We ran CCSD(T)//ωB97X-D3(BJ) on the electron-induced ionization and fragmentation of an isolated Rh(O₂CH) molecule into atomic rhodium and a rearranged O₂CH⁺ ion (2 outgoing electrons) (remark: not checked against measurements; a ground state's spin is unsure; an atom's spin-orbit lowering may be too small) and found that its 0 K thermochemical threshold energy is 11.25 eV.
When neutral loss of NH₂ on electron ionization of gaseous Zr(NH₂)₄ (products: Zr(NH₂)₃⁺ + NH₂ + 2 e⁻) is calculated with CCSD(T)//ωB97X-D3(BJ) (remark: not checked against measurements), the 0 K thermochemical threshold energy is 10.07 eV.
When the gas-phase dissociative electron attachment e⁻ + MgF2 → MgF + F⁻ is calculated with ωB97M-V//ωB97X-D3(BJ) (remark: not checked against measurements), the 0 K thermochemical threshold energy is 2.66 eV.
When the gas-phase dissociative ionization e⁻ + BMe2(NSi2H6) → BMe(NSi2H6) + CH3⁺ + 2 e⁻ is calculated with r2SCAN-D4//ωB97X-D3(BJ) (remark: not checked against measurements), the 0 K thermochemical threshold energy is 14.12 eV.
We ran B2GP-PLYP-D3(BJ)//ωB97X-D3(BJ) on H⁻ formation from gaseous CHBr by electron-induced ion-pair dissociation, leaving CBr⁺ (remark: not checked against measurements; a ground state's spin is unsure) and found that its 0 K thermochemical threshold energy is 11.53 eV.
We ran ωB97M-V//ωB97X-D3(BJ) on the gas-phase dissociative electron attachment e⁻ + TiF(NMe2) → TiF⁻ + NMe2 (remark: not checked against measurements) and found that its 0 K thermochemical threshold energy is 2.48 eV.
When electron-impact dissociative attachment of ZnF(NH₂) gas forming Zn(NH₂) and F⁻ is calculated with r2SCAN-D4//ωB97X-D3(BJ) (remark: not checked against measurements), the 0 K thermochemical threshold energy is 2.05 eV.
We ran PBE0-D3(BJ)//ωB97X-D3(BJ) on the gas-phase ion-pair formation e⁻ + TeH(iPr) → TeH⁻ + iPr⁺ + e⁻ (remark: not checked against measurements) and found that its 0 K thermochemical threshold energy is 7.38 eV.